{"formula": "Zn2VO3(IO4)", "sg": "Pc", "xc": "r²SCAN, Reuss's bound at 300 K", "Reuss bulk modulus KR at 300 K (r2SCAN) [GPa]": 72.5}
{"formula": "BeAl2S4", "sg": "I-42m", "xc": "r²SCAN, Reuss's bound at 300 K", "Reuss bulk modulus KR at 300 K (r2SCAN) [GPa]": 61}
{"formula": "RbAl3P6O20", "sg": "C222_1", "xc": "r²SCAN, Reuss's bound at 300 K", "Reuss bulk modulus KR at 300 K (r2SCAN) [GPa]": 60}
{"formula": "MgTi2CN2", "sg": "P-3m1", "xc": "r²SCAN, Reuss's bound at 300 K", "Reuss bulk modulus KR at 300 K (r2SCAN) [GPa]": 218.6}
{"formula": "BaHf(BO3)2", "sg": "R-3", "xc": "r²SCAN, Reuss's bound at 300 K", "Reuss bulk modulus KR at 300 K (r2SCAN) [GPa]": 83}
{"formula": "LiNi2Ga3", "sg": "P-3m1", "xc": "r²SCAN, Reuss's bound at 300 K", "Reuss bulk modulus KR at 300 K (r2SCAN) [GPa]": 115.5}
{"formula": "PaZrTc2", "sg": "Fm-3m", "xc": "r²SCAN, Reuss's bound at 300 K", "Reuss bulk modulus KR at 300 K (r2SCAN) [GPa]": 166}
{"formula": "LaB2C2", "sg": "P4/mbm", "xc": "r²SCAN, Reuss's bound at 300 K", "Reuss bulk modulus KR at 300 K (r2SCAN) [GPa]": 150}
{"formula": "LBO (LiB3O5)", "sg": "Pna21", "xc": "r²SCAN, Reuss's bound at 300 K", "Reuss bulk modulus KR at 300 K (r2SCAN) [GPa]": 81.1}
{"formula": "Na3Tb(BO3)2", "sg": "P212121", "xc": "r²SCAN, Reuss's bound at 300 K", "Reuss bulk modulus KR at 300 K (r2SCAN) [GPa]": 59.9}
{"formula": "Heusler Ru2TiSn", "xc": "r²SCAN, Reuss's bound at 300 K", "Reuss bulk modulus KR at 300 K (r2SCAN) [GPa]": 219}
{"formula": "BaB2C6", "sg": "Fmm2", "xc": "r²SCAN, Reuss's bound at 300 K", "Reuss bulk modulus KR at 300 K (r2SCAN) [GPa]": 92.4}
{"formula": "CsCu5S3", "sg": "Pmma", "xc": "r²SCAN, Reuss's bound at 300 K", "Reuss bulk modulus KR at 300 K (r2SCAN) [GPa]": 32.9}
{"formula": "SrS2", "sg": "P4/mbm", "xc": "r²SCAN, Reuss's bound at 300 K", "Reuss bulk modulus KR at 300 K (r2SCAN) [GPa]": 49}
{"formula": "antifluorite Ca2Si", "xc": "r²SCAN, Reuss's bound at 300 K", "Reuss bulk modulus KR at 300 K (r2SCAN) [GPa]": 37}
{"formula": "Mg2Pd5CdPb2", "sg": "R3m", "xc": "r²SCAN, Reuss's bound at 300 K", "Reuss bulk modulus KR at 300 K (r2SCAN) [GPa]": 97.6}